DFT results

According to r²SCAN+rVV10, Li2HgSI2 [Cmc21] has an electric field gradient (EFG) V_zz at mercury nuclei of -65.8 ×10²¹ V/m² and an asymmetry parameter of the electric field gradient at Hg of 0.01.
According to DFT-r2SCAN, Pt2Au3Zn4 [C2/m] has an electric field gradient (EFG) V_zz at platinum nuclei of 12.8 ×10²¹ V/m² and an asymmetry parameter of the electric field gradient at Pt of 0.18.
According to DFT-r2SCAN, BaPt2GaGe [I4mm] has an electric field gradient (EFG) V_zz at platinum nuclei of 8.85 ×10²¹ V/m² and an asymmetry parameter of the electric field gradient at Pt of 0.15.
According to DFT-r2SCAN, CaIrGe2 [Cmcm] has an electric field gradient (EFG) V_zz at iridium nuclei of -10.5 ×10²¹ V/m² and an asymmetry parameter of the electric field gradient at Ir of 0.52.
At the DFT-r2SCAN level, Eu3Ir2H12 [P-3m1] shows an electric field gradient (EFG) V_zz at iridium nuclei of 0.34 ×10²¹ V/m², an asymmetry parameter of the electric field gradient at Ir of 0.00, a magnitude of e²qQ/h at the Ir site of 6.67 MHz and a max. NQR freq. (Ir) of 3.33 MHz.
According to DFT-r2SCAN, Ba2Ag4AuGa3 [P-4m2] has an electric field gradient (EFG) V_zz at gold nuclei of 16.0 ×10²¹ V/m² and an asymmetry parameter of the electric field gradient at Au of 0.00.
At the DFT-r2SCAN level, La3Au2In3 [P-62m] shows an electric field gradient (EFG) V_zz at gold nuclei of 20.8 ×10²¹ V/m² and an asymmetry parameter of the electric field gradient at Au of 0.00.
At the DFT-r2SCAN level, Mg2Pt2ZnSi [Ibam] shows an electric field gradient (EFG) V_zz at platinum nuclei of -13.2 ×10²¹ V/m² and an asymmetry parameter of the electric field gradient at Pt of 0.11.
At the DFT-r2SCAN level, Y2IrPdAl4 [Amm2] shows an electric field gradient (EFG) V_zz at iridium nuclei of -7.48 ×10²¹ V/m², an asymmetry parameter of the electric field gradient at Ir of 0.55, a magnitude of e²qQ/h at the Ir site of 148 MHz and a max. NQR freq. (Ir) of 77.4 MHz.
According to DFT-r2SCAN, TaNbRhPt [Pmmm] has an electric field gradient (EFG) V_zz at tantalum nuclei of 2.34 ×10²¹ V/m², an asymmetry parameter of the electric field gradient at Ta of 0.08, a magnitude of e²qQ/h at the Ta site of 179 MHz, a max. NQR freq. (Ta) of 38.4 MHz and an asymmetry parameter of the electric field gradient at Nb of 0.37.
At the r²SCAN+rVV10 level, Ta2PtTe7 [C2/m] shows an electric field gradient (EFG) V_zz at platinum nuclei of 5.19 ×10²¹ V/m² and an asymmetry parameter of the electric field gradient at Pt of 0.95.
According to DFT-r2SCAN, Ba2IrO4 [I4/mmm] has an electric field gradient (EFG) V_zz at iridium nuclei of -16.6 ×10²¹ V/m² and an asymmetry parameter of the electric field gradient at Ir of 0.00.
At the DFT-r2SCAN level, PdCuAgAu [P4mm] shows an electric field gradient (EFG) V_zz at gold nuclei of 3.44 ×10²¹ V/m² and an asymmetry parameter of the electric field gradient at Au of 0.00.
At the DFT-r2SCAN level, Sc3IrGaAl2Ge2 [Amm2] shows an electric field gradient (EFG) V_zz at iridium nuclei of -4.38 ×10²¹ V/m², an asymmetry parameter of the electric field gradient at Ir of 0.68, a magnitude of e²qQ/h at the Ir site of 86.4 MHz and a max. NQR freq. (Ir) of 46.4 MHz.
At the DFT-r2SCAN level, Fe4NiIr [P21/m] shows an electric field gradient (EFG) V_zz at iridium nuclei of 2.76 ×10²¹ V/m² and an asymmetry parameter of the electric field gradient at Ir of 0.46.
According to DFT-r2SCAN, Na4SrHg3F12 [Im-3] has an electric field gradient (EFG) V_zz at mercury nuclei of 55.1 ×10²¹ V/m².
At the DFT-r2SCAN level, Mg8NiPt2 [C2/m] shows an electric field gradient (EFG) V_zz at platinum nuclei of 7.31 ×10²¹ V/m² and an asymmetry parameter of the electric field gradient at Pt of 0.36.
At the DFT-r2SCAN level, ScIrGa5 [P4/mmm] shows an electric field gradient (EFG) V_zz at iridium nuclei of 6.17 ×10²¹ V/m² and an asymmetry parameter of the electric field gradient at Ir of 0.00.
At the DFT-r2SCAN level, CaRhIr2B2 [Cmmm] shows an electric field gradient (EFG) V_zz at rhodium nuclei of -1.28 ×10²¹ V/m² and an asymmetry parameter of the electric field gradient at Rh of 0.88.
According to r²SCAN+rVV10, Tl2OsBr6 [I4/mmm] has an electric field gradient (EFG) V_zz at osmium nuclei of 32.8 ×10²¹ V/m², an asymmetry parameter of the electric field gradient at Os of 0.00, a magnitude of e²qQ/h at the Os site of 683 MHz and a max. NQR freq. (Os) of 341 MHz.
According to r²SCAN+rVV10, GeIrS3 [P21/m] has an electric field gradient (EFG) V_zz at iridium nuclei of 9.35 ×10²¹ V/m² and an asymmetry parameter of the electric field gradient at Ir of 0.64.
According to DFT-r2SCAN, Sc3HfIr4 [I4/mmm] has an electric field gradient (EFG) V_zz at hafnium nuclei of 3.08 ×10²¹ V/m², a magnitude of e²qQ/h at the Hf site of 251 MHz, a max. NQR freq. (Hf) of 53.8 MHz, an electric field gradient (EFG) V_zz at iridium nuclei of -6.28 ×10²¹ V/m² and an asymmetry parameter of the electric field gradient at Ir of 0.21.
According to DFT-r2SCAN, Nb5Pt4Au [P4/mmm] has an electric field gradient (EFG) V_zz at gold nuclei of -19.6 ×10²¹ V/m², an asymmetry parameter of the electric field gradient at Au of 0.00, a magnitude of e²qQ/h at the Au site of 260 MHz and a max. NQR freq. (Au) of 130 MHz.
According to DFT-r2SCAN, Zr2Pt2Au [P4/mbm] has an electric field gradient (EFG) V_zz at gold nuclei of 23.3 ×10²¹ V/m², an asymmetry parameter of the electric field gradient at Au of 0.00, a magnitude of e²qQ/h at the Au site of 308 MHz and a max. NQR freq. (Au) of 154 MHz.